Computed values

Within r2SCAN meta-GGA, CrMnFeGe in F$\bar{4}$3m, cubic is found to have an average Bader volume of Cr of 11.2 Å3, an average Bader volume of Mn of 11.4 Å3, an average Bader volume of Fe of 12.3 Å3 and an average Bader volume of Ge of 15.7 Å3.

Within r2SCAN meta-GGA, La3PdIn5 in P-62m is found to have a shear modulus of 36.4 GPa, an E of 91.2 GPa, a Poisson ratio of 0.25, a calculated density of 7.50 g/cm3, a bulk modulus of elasticity of 62.0 GPa and a universal anisotropy index A^U of 0.47.

Mn$_{5}$B$_{2}$As in I4/mcm, tetragonal was studied in r2SCAN meta-GGA, where its volume magnetization μ$_{0M}$ equals 1.52 T and its spin polarization at E$_{F}$ equals 30 %.

Within r2SCAN+rVV10, IrBr$_{3}$Cl in Cc, monoclinic is found to have an average volume per atom of 26.0 Å^3/atom.

Within r2SCAN+U, K$_{2}$CuCoCl$_{6}$ in P$\bar{1}$, triclinic is found to have a formation energy per atom of -1.43 eV atom⁻¹.

Within r2SCAN meta-GGA, Ca$_{2}$RuPtSn$_{4}$ in Amm2, orthorhombic is found to have a reflectance trough wavelength of 670 nm and a dip reflectance of 45 %.

Within r2SCAN meta-GGA, CaZnGa$_{4}$ in Cmcm, orthorhombic is found to have a bare Drude plasma energy of 5.42 eV, a lowest principal unscreened plasma frequency of 4.95 eV, an energy of the lowest plasmon mode of 13.43 eV, a −ε$_{1}$/ε$_{2}$ at 633 nm of 0.78, a solar absorptance α$_{s}$ (opaque) of 24 % and a visible light transmittance of a 10 nm film of 14 %.

SrGeAs2 in C2/c was studied in r2SCAN+rVV10, where its energy separation between the two highest valence bands equals 0.00 eV.

Within HSE06 hybrid DFT, Ba$_{4}$Gd$_{2}$Cd$_{3}$S$_{10}$ in Cmc2$_{1}$, orthorhombic is found to have a computed electronic band gap of 2.73 eV.

C$_{14}$H$_{12}$Cl$_{2}$OS in P1, triclinic was studied in r2SCAN with spin–orbit coupling, where its spin splitting of the valence band equals 0.00 meV and its conduction-electron spin splitting equals 0.00 meV.

AgBiZnF6 in P-31c was studied in r2SCAN meta-GGA, where its number of electrons in occupied 4d states per Ag atom equals 10, its VBM-referenced center of mass of the occupied Ag 4d partial DOS equals -0.60 eV, its number of electrons in occupied 6s states per Bi atom equals 1.9, its VBM-referenced center of mass of the occupied Bi 6s partial DOS equals -8.42 eV, its number of electrons in occupied 6p states per Bi atom equals 0.9 and its VBM-referenced center of mass of the occupied Bi 6p partial DOS equals -5.13 eV.

La$_{6}$Sn$_{2}$CO in Fm$\bar{3}$m, cubic was studied in r2SCAN meta-GGA, where its compression modulus equals 70 GPa.

Within r2SCAN+rVV10, NaInPaCl6 in P-31c is found to have a formation energy per atom of -1.96 eV atom⁻¹.

Y2MgNi2 in Cmmm was studied in r2SCAN meta-GGA, where its formation energy per atom equals -0.33 eV atom⁻¹.

Within r2SCAN meta-GGA, Ru2PdAl3 in P4/mmm is found to have a shear modulus of 110 GPa, an E of 279 GPa, a Poisson ratio of 0.27, a calculated density of 7.96 g/cm3, a bulk modulus of elasticity of 200 GPa and a universal anisotropy index A^U of 0.05.

C30H46 in P-1 was studied in r2SCAN+rVV10, where its elastic tensor component C$_{45}$ equals 0.2 GPa, its elastic tensor component C$_{46}$ equals -2.0 GPa and its elastic tensor component C$_{56}$ equals -0.9 GPa.

Within r2SCAN+rVV10, C$_{4}$H$_{7}$AsO$_{2}$S$_{2}$ in Fdd2, orthorhombic is found to have a conduction-band effective mass along a of 1.2 m0, an electron effective mass along the b axis of 3.8 m0 and an effective mass of electrons along the crystallographic c axis of 4.1 m0.

Rb$_{2}$O$_{2}$ in Cmce, orthorhombic was studied in r2SCAN meta-GGA, where its absolute value of the nuclear quadrupole coupling constant of oxygen equals 18.4 MHz and its highest ν$_{NQR}$(O) equals 5.51 MHz.

Cu3In2(PO4)4 in P21/c was studied in r2SCAN meta-GGA, where its m*$_{h}$ (11° off [101]) equals 3.3 m0, its hole eff. mass (b direction) equals 6.2 m0 and its m*$_{h}$ (3° off [10$\bar{1}$]) equals 16 m0.

Sc$_{8}$CoPd$_{2}$ in C2/m, monoclinic was studied in r2SCAN meta-GGA, where its ρλ along the worst axis equals 37.7 ×10⁻¹⁶ Ω m² and its current spin polarization equals -22 %.

Within r2SCAN meta-GGA, LaCuSeS in P2$_{1}$/c, monoclinic is found to have an average La Bader charge of 1.87 e, an average Cu Bader charge of 0.37 e, an average Se Bader charge of -1.02 e and an average S Bader charge of -1.22 e.

Within r2SCAN meta-GGA, Sn$_{2}$Nb$_{2}$O$_{7}$ pyrochlore is found to have a number of electrons in occupied 5s states per Sn atom of 1.8, a VBM-referenced center of mass of the occupied Sn 5s partial DOS of -4.44 eV, a number of electrons in occupied 5p states per Sn atom of 0.9, a VBM-referenced center of mass of the occupied Sn 5p partial DOS of -4.68 eV, a number of electrons in occupied 4d states per Nb atom of 2.5 and a VBM-referenced center of mass of the occupied Nb 4d partial DOS of -5.84 eV.

CuAuF$_{6}$ in R$\bar{3}$, rhombohedral was studied in r2SCAN meta-GGA, where its modulus of the Cu atomic spin moment with SO coupling equals 0.94 μ_B and its modulus of the Au atomic spin moment with SO coupling equals 0.68 μ_B.

SrTaO$_{3}$ in Pnma, orthorhombic was studied in r2SCAN meta-GGA, where its strontium electric field gradient (V$_{zz}$) equals 3.53 ×10²¹ V/m², its asymmetry parameter of the electric field gradient at Sr equals 0.23, its absolute value of the nuclear quadrupole coupling constant of strontium equals 26.1 MHz and its highest ν$_{NQR}$(Sr) equals 4.32 MHz.

Within r2SCAN meta-GGA, Hf2BiAs in R3m is found to have an average volume per atom of 22.4 Å^3/atom.

SrAu$_{2}$SnSe$_{4}$ in I222, orthorhombic was studied in r2SCAN+rVV10, where its conduction-band effective mass along a equals 0.29 m0, its electron effective mass along the b axis equals 0.46 m0 and its effective mass of electrons along the crystallographic c axis equals 0.64 m0.

Within r2SCAN+rVV10 shifted to the HSE06 gap, AgP$_{3}$S$_{6}$ in P2/c, monoclinic is found to have a refractive index n for 589 nm light polarised nearly normal to the b–c plane of 2.60, a b-axis refractive index at 589 nm of 2.91 and a refractive index (589 nm, 9° from c) of 3.37.

Pt2AlSn4 in R-3m was studied in r2SCAN meta-GGA, where its average Bader volume of Pt equals 26.0 Å3, its average Bader volume of Al equals 9.9 Å3 and its average Bader volume of Sn equals 22.8 Å3.

AgBi2F11 in Ibam was studied in r2SCAN meta-GGA, where its average Bader volume of Ag equals 16.0 Å3, its average Bader volume of Bi equals 12.0 Å3 and its average Bader volume of F equals 14.9 Å3.

BaCoAuP in P4/nmm was studied in r2SCAN meta-GGA, where its elastic tensor component C$_{11}$ equals 141 GPa, its elastic tensor component C$_{12}$ equals 42.8 GPa, its elastic tensor component C$_{13}$ equals 48.5 GPa, its elastic tensor component C$_{33}$ equals 113 GPa, its elastic tensor component C$_{44}$ equals 19.1 GPa and its elastic tensor component C$_{66}$ equals 58.4 GPa.

Within r2SCAN meta-GGA, Rh$_{2}$GeAs in Pmc2$_{1}$, orthorhombic is found to have a number of electrons in occupied 4d states per Rh atom of 8.3, an occupied Rh 4d band centre relative to E$_{F}$ of -3.06 eV, a number of electrons in occupied 4s states per Ge atom of 1.4, an occupied Ge 4s band centre relative to E$_{F}$ of -9.27 eV, a number of electrons in occupied 4p states per Ge atom of 2.6 and an occupied Ge 4p band centre relative to E$_{F}$ of -4.03 eV.

Within r2SCAN meta-GGA, Rb$_{2}$CoRh$_{2}$S$_{4}$ in Fmmm, orthorhombic is found to have a magnetic moment per atom of 0.33 μB per atom.